Calculated properties

With a collision-limit estimate on r2SCAN-D4//PBE0-D3(BJ) with Lindemann falloff, we obtain for the gas-phase reaction SiBr3N(CH3)2 → SiBr2N(CH3)2 + Br (remark: not checked against measurements) a log10 of an upper bound on the rate constant in s⁻¹ (300 °C, in 100 Pa of N2) of -15.7.
With ωB97M-V//ωB97X-D3(BJ), we obtain for the gas-phase dissociation WO2(NMe2)⁻ → WO2⁻ + NMe2 (remark: not checked against measurements) a dissociation energy at 0 K of 3.92 eV.
With binary-encounter-Bethe (BEB) theory on Hartree-Fock orbitals with an ωB97M-V threshold, we obtain for gaseous ZrCl3(dmp) (name: trichloro(3-dimethylaminopropyl)zirconium) (remark: not checked against measurements; Hartree-Fock's electronic state may differ from DFT's) an electron-impact ionization rate coefficient (Maxwellian electrons, kT = 2 eV) of 4.8e-16 m³/s, an electron-impact ionization rate coefficient (Maxwellian electrons, kT = 3 eV) of 4.4e-15 m³/s, an electron-impact ionization rate coefficient (Maxwellian electrons, kT = 5 eV) of 3.2e-14 m³/s and an electron-impact ionization rate coefficient (Maxwellian electrons, kT = 10 eV) of 1.8e-13 m³/s.
With r2SCAN-D4//ωB97X-D3(BJ), we obtain for the SiI₂ + Br⁻ channel of DEA to gaseous SiBrI₂ (remark: not checked against measurements) a thermochemical threshold energy at 0 K of -0.77 eV.
With HSE06 ΔSCF on r2SCAN geometries, we obtain for Ta on Hf's site in HfZrO4 (Pc) (polar orthorhombic phase, Hf and Zr in alternate (001) planes, charge +1, atom: Hf with 7 O at 2.03 to 2.24 Å, 3.8 Å from the defect) (remark: such values missed their lab check, which had only other elements; the frozen core may make Hf's shifts 10 to 20% too large) a core-level Hf 4f binding-energy shift (relative to the perfect crystal) of 0.20 eV.
With transition-state theory on PBE0-D3(BJ) with Lindemann falloff, we obtain for the gas-phase reaction Al(CH3CH(CH2)CH3)2(iPr-amd) → Al(CH3CH(CH2)CH3)(iPr-amd)(CH3) + CH3CHCH2 (iPr-amd: N,N'-diisopropylacetamidinate) (remark: the same calculation in ωB97M-V missed its lab check on main-group rates) a log10 of the rate constant in s⁻¹ (300 °C, in 100 Pa of N2) of -8.5.
Calculations on the reaction O-SiH2(NHtBu)* + H2O → O-SiH2(OH)* + tBuNH2 (co-reactant's ligand exchange; following O-H* + SiH2(NHtBu)2 → O-SiH2(NHtBu)* + tBuNH2; the grafted Si is bonded to one O of the surface) on amorphous InGaZnO4 with 6.9 OH per nm² (1.16 nm² cell) with transition-state theory on HSE06-D3(BJ)//r2SCAN+rVV10 (remark: r2SCAN+rVV10 missed its lab check on barriers; one patch of a glass that a learned potential made) yield a log10 of the rate constant of crossing the barrier in s⁻¹ (from the adsorbed state, 300 °C) of 8.0 and a log10 of the rate constant of crossing the barrier in s⁻¹ (from the adsorbed state, 400 °C) of 8.7.
With r2SCAN on r2SCAN+rVV10 geometries, we obtain for a C atom (bonded to O and S, and to Si of the surface) of intact adsorbed COS on bare Si(100) in the p(2×2) buckled-dimer reconstruction (adsorbed at an areal density of 0.85/nm²) (remark: partly dissociated, with a bond stretched by over 18%; less sure, as electrons probably drifted into a level that the hole pulls down) a Bader charge of C (with the core hole, counting its charge) of -0.12 e and an adsorbate's gain of Bader electrons with the core hole (which overstates the charge transfer) of 0.52.
Calculations on polar orthorhombic (Pca21) HfO2 with Al on 6.25% of the cation sites and compensating vacancies on 1.56% of the O sites (clamped to the polar phase's (111) plane at -1% biaxial strain, in its own lowest orientation, one quasi-random Hf30Al2O63 cell) with PBEsol (remark: not checked against measurements) yield a shortest edge of the pseudocubic cell of 4.989 Å, a middle edge of the pseudocubic cell of 5.006 Å and a longest edge of the pseudocubic cell of 5.197 Å.
With PBEsol, we obtain for hafnium substituting for scandium (Hf(Sc)) in L12 ScAl₃ (remark: not checked against measurements) a relaxation volume of -1.5 Å³, a slope of the formation energy with tensile biaxial strain in the (001) plane of 14 meV/% and a slope of the formation energy with tensile strain under uniaxial stress along [100] of 6 meV/%.
Calculations on the etch step *TaOF2 + *F → TaOF3(g) (the Ta is an adatom, and takes F from the terrace) on (110) surface of tantalum carrying 0.8 F per nm² on the terrace (1.23 nm² surface cell) with RPBE//r2SCAN+rVV10 (remark: not checked against measurements; a higher saddle may lie on the way; its electronic state is in doubt) yield an activation barrier of 0.58 eV, a reverse barrier (from the adsorbed products) of 0.26 eV and an overall barrier (largest rise from any state to a later one, desorption included) of 1.90 eV.
With harmonic transition-state theory on optB88-vdW//rev-vdW-DF2, we obtain for the reaction cyclo[CH(SiCl3)CHCHCHCH]* → (Cp)* + SiCl3* on Si-terminated C54-TiSi2(111) (remark: the same calculation in rev-vdW-DF2 missed its lab check on barriers; a lower path, on which other bonds change too, may exist) a log10 of the forward rate constant in s⁻¹ (200 °C) of 0.0, a log10 of the forward rate constant in s⁻¹ (300 °C) of 2.3, a log10 of the forward rate constant in s⁻¹ (400 °C) of 3.9 and a log10 of the reaction probability per collision from the gas (300 °C) of -9.2.
With r2SCAN+rVV10, we obtain for Ru adatom on Ru(1 ML)/Mo(110), pseudomorphic (remark: probably depends on the cell's size; the added element's arrangement is assumed) a distance to the nearest Ru atom (at its lowest site) of 2.37 Å, a height above the clean surface's outermost atom (at its lowest site) of 1.25 Å, a Bader charge (at its lowest site) of -0.13 e and a magnitude of its Hirshfeld spin moment (at its lowest site) of 0.97 μB.
With PBEsol, we obtain for zeta′-SnAu₅ (r2SCAN-relaxed structure) a ballistic conductance per area (across the (0001) plane) of 0.470 ×10¹⁵ S/m², a ballistic conductance per area (across the (10-10) plane) of 0.644 ×10¹⁵ S/m², a ballistic conductance per area (across the (11-20) plane) of 0.639 ×10¹⁵ S/m² and a ballistic conductance per area (across the (10-11) plane) of 0.619 ×10¹⁵ S/m².
With harmonic transition-state theory on optB88-vdW//rev-vdW-DF2, we obtain for the dissociation of SiHN(C(CH₃)(NCH₃))(CH₃)* into SiN(C(CH₃)(NCH₃))(CH₃)* and H* on Co/Si-terminated CoSi(100) (remark: the same calculation in rev-vdW-DF2 missed its lab check on barriers) a log10 of the forward rate constant in s⁻¹ (200 °C) of 10.5, a log10 of the forward rate constant in s⁻¹ (300 °C) of 10.9, a log10 of the forward rate constant in s⁻¹ (400 °C) of 11.3 and a log10 of the backward rate constant in s⁻¹ (300 °C, per site at unit coverages) of 13.1.
Calculations on CCC adsorbed at the Al-terminated γ-TiAl(110) surface with rev-vdW-DF2 yield a net Bader charge on the adsorbate of -3.83 e, a work function change on adsorption (one adsorbate per 1.37 nm²) of -0.05 eV and a highest harmonic wavenumber of the adsorbate of 1309 cm-1.
Calculations on rutile TiO2 with 2 Sc for Ti and 1 O vacancy in 8 formula units (lowest arrangement found, (110) film at -2% biaxial strain, space group Imm2, the ideal rutile cell's axes a ≤ b) with LDA (remark: not checked against measurements; for one orientation of the dopants; undoped rutile TiO2 comes out much too soft; includes local shifts around the defects) yield a mean polar displacement of Ti along a of 0.069 Å, a mean polar displacement of Ti along b of 0.069 Å, a mean polar displacement of Ti along c of 0.000 Å and an ionic polarization from formal charges of 9.8 μC/cm².
Calculations on bcc W(110) with 4.4 O atoms per nm², deposited at random and annealed (mean of 2 samples, 114 Å² surface cell) with PBEsol with spin–orbit coupling + Boltzmann transport (remark: the same calculation in r2SCAN missed its lab check) yield a diffuseness 1 - p of electron scattering (share of drift momentum lost, 0 if specular) of 0.613, an added resistivity times thickness per surface of a thick film (averaged over current directions) of 9.67 μΩ cm nm, an added resistivity times thickness per surface of a thick film (current along [001]) of 11.18 μΩ cm nm and an added resistivity times thickness per surface of a thick film (current along [1-10]) of 8.15 μΩ cm nm.
Calculations on iron diffusing by the vacancy mechanism in TiN (Fm3̄m, No. 225) (on the N sublattice, in a pair with one N vacancy) with r2SCAN (remark: this method missed its lab check) yield an activation energy of diffusion at a fixed vacancy concentration of 2.46 eV.
With PBEsol, we obtain for the ruthenium interstitial (Ruᵢ) in rutile GeO₂ (P4₂/mnm, No. 136) (in the energetically most favorable arrangement on its migration route) (remark: a rival form or path lies close; not checked against measurements) a lowest principal value of the elastic dipole (positive if it expands the crystal) (charge +2, Fermi level at the valence band top) of 17.1 eV, a middle principal value of the elastic dipole (positive if it expands the crystal) (charge +2, Fermi level at the valence band top) of 19.6 eV and a highest principal value of the elastic dipole (positive if it expands the crystal) (charge +2, Fermi level at the valence band top) of 41.0 eV.
Calculations on gaseous Ti(MeCp)F3 (name: trifluoro(methylcyclopentadienyl)titanium) with ωB97M-V without VV10//ωB97X-D3(BJ) yield a dipole moment of 4.01 D.
Calculations on gaseous SiF4(PMe3) (name: tetrafluoro(trimethylphosphine)silicon) with ωB97M-V//ωB97X-D3(BJ) (remark: not checked against measurements) yield a vertical ionization energy of 9.96 eV and an adiabatic ionization energy (the cation is in loosely held pieces) of 7.86 eV.
Calculations on a free-standing (100) film of 4 cation layers cut from body-centred tetragonal (P42/mnm) ZnO (indices defined for lattice constants 5.5, 5.5, 3.3 Å, nothing adsorbed) with r2SCAN+rVV10 (remark: the same calculation in HSE06 missed its lab check; the k-mesh can miss a band edge) yield an ionisation energy (from the bulk band edge, mean of both faces) of 6.04 eV.
Calculations on interstitial O in non-crystalline In-Ga oxide of metal ratio In:Ga = 1:5 (at a site where it relaxes in charge state 0 to a peroxide ion, with O–Ga bonds of 1.91 and 2.04 Å on one O and 2.08 and 2.21 Å on the other) with HISS (remark: a learned potential made the glass; not checked against measurements, and a related check on crystals missed; a single hole may be bound too weakly; one site in one model; includes a lasting rearrangement of the glass) yield an effective correlation energy U of -0.65 eV.